[r2SCAN+rVV10] B2 PrHg(100) on top of cubic RbF(100), coincidence cell 2 (remark: this method failed a lab check: work of separation): ideal work of separation (W_sep) = 0.643 J m⁻²